First-principles data

We ran LAK on ScGe₂ [#63] (r2SCAN cell and atomic positions, with b > a > c) and found that its mean Fermi velocity is 8.38 ×10⁵ m/s.